Computed values

With r2SCAN+rVV10, we obtain for an O atom (bonded to C, and to Si of the surface) of intact adsorbed acetone on dried non-crystalline SiO2 with strained, surface-exposed Si and free OH at an areal density of 1.4 nm⁻² (surface coverage 0.69 nm⁻²) (remark: one small patch, and a learned potential made the glass; the surface is metastable, as it has a lower form; at best metastable, as a reacted form is lower) an interatomic distance between bonded O and C atoms of 1.25 Å, an interatomic distance of the O-Si bond (adsorbate to substrate) of 1.82 Å and a Δz above the uppermost heavy atom of the adsorbate-free surface of 0.2 Å.
Calculations on an O atom (in C2F3O2; bonded to C, and to Hf of the surface; one of 2 alike) of the adsorbed product of the step OH* + CF3COOH → O2CCF3* + H2O on hydroxylated (-111) surface of monoclinic HfO2 with 2.3 terminal and 2.3 bridging OH groups per nm² (surface coverage 0.76 nm⁻²) with r2SCAN+rVV10 (remark: the product may have lower forms) yield an interatomic distance between bonded O and C atoms of 1.26 Å, an interatomic distance of the O-Hf bond (adsorbate to substrate) of 2.19 Å and a Δz above the uppermost heavy atom of the adsorbate-free surface of 0.1 Å.
With r2SCAN+rVV10, we obtain for an O atom (bonded to C and Si, and to 2 Mo of the surface) of intact adsorbed Si(OEt)4 on bare Mo(110) (coverage 0.89 per nm²) (remark: partly dissociated, with a bond stretched by over 18%) an interatomic distance between bonded O and C atoms of 1.46 Å, an interatomic distance between bonded O and Si atoms of 1.94 Å, a closest O–Mo contact distance to the surface of 2.21 Å, a length of the longest bond from oxygen to surface molybdenum of 2.38 Å and a Δz above the uppermost heavy atom of the adsorbate-free surface of 1.9 Å.